{"compound": "antipolar Pbca-Hf0.75Zr0.25O2 with 12.5% of the host cations replaced by lanthanum and 3.12% of the oxygen sites left vacant to compensate", "system": "no applied stress, one SQS realization with cell contents Hf21Zr7La4O62", "method": "r²SCAN+rVV10", "effective CN of La": 7.0, "d_mean(La), bond length [Å]": 2.421, "effective CN of Hf": 6.5, "d_mean(Hf), bond length [Å]": 2.125, "effective CN of Zr": 6.6, "d_mean(Zr), bond length [Å]": 2.153}